DFT results

monoclinic TlCuMnCl6 (C2, no. 5) / r²SCAN+U+rVV10 / average electron effective mass: 3.10 mₑ
rhombohedral Hf2Co3Ir (R-3m, no. 166), 193Ir Mössbauer spectroscopy / r2SCAN meta-GGA / δ(Ir) relative to metallic Ir: 1.48 mm/s
monoclinic TiTa2O6 (C2/m, no. 12) / r²SCAN+U / Ti-3d N(E_F) per eV per Ti atom: 0.52 / Ta-5d N(E_F) per eV per Ta atom: 0.74 / O-2p N(E_F) per eV per O atom: 0.032
triclinic C17H12Cl2N2O2Pb (P-1, no. 2) / r²SCAN+rVV10 / average N Bader charge: -1.32 e / average H Bader charge: 0.09 e / average Pb Bader charge: 1.38 e / average C Bader charge: 0.21 e / average O Bader charge: -1.27 e / average Cl Bader charge: -0.49 e
rhombohedral LaGaF (R-3m, no. 166) / HSE06 hybrid DFT / calculated min. direct gap: 1.28 eV / calculated band gap in the presence of spin-orbit coupling: 0.51 eV
orthorhombic Zr2AlSn3 (Amm2, no. 38) / r2SCAN meta-GGA / modulus of rigidity: 64.9 GPa / Young's modulus E: 159 GPa / Poisson's ratio ν: 0.22 / D_calc: 7.18 g cm⁻³ / bulk modulus (K): 93.9 GPa / elastic anisotropy index Aᵁ: 0.49
tetragonal Sr4Ag2N (I4/mmm, no. 139) / r2SCAN meta-GGA / modulus of rigidity: 15.6 GPa / Young's modulus E: 40.4 GPa / Poisson's ratio ν: 0.30 / D_calc: 4.48 g cm⁻³ / bulk modulus (K): 33.1 GPa / elastic anisotropy index Aᵁ: 0.67
tetragonal Sc3MnNi2 (P4/mmm, no. 123) / r2SCAN meta-GGA / d ln M/d ln V: 0.89 / bulk modulus (K): 87.9 GPa
tetragonal Ag4IBrCl2 (I-4, no. 82) / r²SCAN+rVV10 / EFG V_zz (Ag): -1.67 ×10²¹ V/m² / asymmetry parameter of the electric field gradient at Ag: 0.28 / EFG V_zz (I): 1.42 ×10²¹ V/m² / asymmetry parameter of the electric field gradient at I: 0.00 / magnitude of the I quadrupole coupling constant: 23.6 MHz / highest zero-field quadrupole resonance frequency of the I nuclei: 7.07 MHz
rhombohedral Sr2Rh3Pt (R-3m, no. 166) / r2SCAN meta-GGA / shortest Rh–Rh bond length: 2.72 Å / NN Rh–Pt separation: 2.74 Å / NN Sr–Pt separation: 3.19 Å
monoclinic NaCo5S8 (C2/m, no. 12) / r2SCAN meta-GGA / average electron effective mass: 1.40 mₑ
tetragonal CaMnRhSi2 (I-4m2, no. 119) / r2SCAN meta-GGA / calculated E_gap: 0.0 eV